DFT results

With EAM (force field), we obtain for Fe₂CoCu (space group I4/mmm, No. 139) a bulk modulus of 131 GPa. Calculations on PbZrO₃ (lead zirconate) (space group Pnma, No. 62) (+2% axial strain in the [010] direction) with PBEsol yield a longest distance from Zr to its first shell of neighbours of 2.131 Å and a mean transverse strain of -0.633 %.